Computed values

[Meep, on r2SCAN with the gap of HSE06] pyrochlore Lu2Ru2O7: contrast of the mask's dense lines = 99.9 %, mask's difference in best focus between two pitches = 15.5 nm
[r²SCAN] Ti2MoTl (001) surface in P4/mmm: surface energy = 1.45 J/m²
[r²SCAN] K2NiF4-type Sr2FeO4 (remark: the magnetic order is undecided): net magnetic moment = 0.55 μB per atom
[Meep, on PBEsol] Hf2PdSb3 in P-4m2, gap: HSE06, wavelength: 248, period: 100, width: 30, height: 150: wire-grid extinction ratio at 248 nm = 30.6 dB, wire-grid transmittance at 248 nm = 51 %
[HSE06] PbBi2Se4 in R-3m (remark: without spin-orbit coupling): calculated band gap = 0.77 eV [experiment: band gap 0.32 eV]
[derived from AMSET without the carriers' screening of phonons (r2SCAN's bands fitted to HSE06's, with spin-orbit coupling), and from the phonons' Boltzmann equation (r2SCAN+rVV10)] CsTeSe3 in P21/c: peak figure of merit with holes at 300 K for the calculated lattice = 0.177
[r²SCAN] Ti3PtC in Cmcm: formation energy = -0.90 eV per atom
[r2SCAN+rVV10] Ba4Mg in C2/m: density = 3.30 g/cm³, energy above competing phases = 25 meV/atom, cohesive energy = 2.15 eV/atom, states at Fermi level = 0.81 per eV per atom
[r²SCAN] PbGe2O6 in P-31m: lattice thermal conductivity along a at 300 K by the Boltzmann equation in r2SCAN = 19.41 W/(m K), lattice thermal conductivity along b at 300 K by the Boltzmann equation in r2SCAN = 19.41 W/(m K), lattice thermal conductivity along c at 300 K by the Boltzmann equation in r2SCAN = 18.54 W/(m K), free path beyond which half of the heat is carried at 300 K by the Boltzmann equation in r2SCAN = 90.5 nm, mean lattice thermal conductivity with one isotope of each element at 300 K by the Boltzmann equation in r2SCAN = 19.38 W/(m K), share of the heat-carrying phonons' scattering that is by four-phonon collisions at 300 K by the Boltzmann equation in r2SCAN = 2.6 %
[r²SCAN] Ca3ScSi8 in P-4m2: rise of the highest Raman-active line for 1% of linear compression = 15.8 cm⁻¹
[r²SCAN] SrHo2PdO5 in P4/mbm: volume = 13.2 Å³ per atom
[r²SCAN] SrNb7O9 in P4/mmm: resistivity at 300 K of a square wire 8 nm wide in r2SCAN, with any correction for spin-orbit coupling = 52.1 μΩ cm, Drude lifetime of the electrons at 300 K in r2SCAN, with any correction for spin-orbit coupling = 13.1 fs, phonon-limited resistivity at 77 K by Ziman's formula in r2SCAN, with any correction for spin-orbit coupling = 4.20 μΩ cm, plasma energy in r2SCAN, with any correction for spin-orbit coupling = 2.99 eV, rise of the phonon-limited resistivity with temperature at 300 K = 0.407 % per K, ratio of the highest to the lowest resistivity by direction in r2SCAN, with any correction for spin-orbit coupling = 3.58
[r2SCAN+DMFT at 600 K with a fixed double counting] Heusler Fe2TiGa, double counting: fixed, kelvin: 600: magnetic ions' share of the states at the poorer edge of the gap by DMFT, taken as 0 if there is no gap or a wide band sets it = 0.00 %
[HSE06, intrinsic part, bands filled at 300 K] BaBiAs2 in C2/m: spin Hall conductivity in HSE06 = -32 ħ/e S/cm, spin Hall conductivity in HSE06 with the spin along its own flow = 91 ħ/e S/cm
[r²SCAN] Sc2Fe12P7 in P-6, without spin polarization: density = 6.88 g/cm³, cohesive energy = 4.66 eV/atom, states at Fermi level = 0.635 per eV per atom
[r²SCAN] YSc2 in R-3m: formation energy = 0.06 eV per atom